r2SCAN on HSE06 geometries predicts that a complex of C replacing O and Si replacing Hf (C(O)–Si(Hf)) in monoclinic hafnium oxide (charge +1, spin 1/2, on the O site with 4 Hf at a mean 2.20 Å, about C1 symmetry, nucleus: C with 1 O at 1.44 Å, 1 Si at 1.85 Å and 2 Hf at 2.37 to 2.75 Å, part of the defect and with the most spin) (remark: this charge is never the stable one) has a net spin on the atom (in its Voronoi cell) of 0.731 electrons. r2SCAN+rVV10 predicts that the reaction La-O + HF → La-F + H-O of one molecule with one La-O bond in LaAlO3 glass (at one 2.5 Å bond picked as typical, with the attacked La bonded to 8 O, and the leaving O to 1 Al and 3 La at angles of 92°, 98° and 104° to the bond, in the product) (remark: a learned potential made the glass; other bonds change too; the molecule falls apart with no barrier) has a Bader charge of the attacked La of 2.16 e, a Bader charge of the leaving O of -1.46 e, a Bader charge of the molecule's F of -0.82 e and a Bader charge of the transferred H of 0.60 e.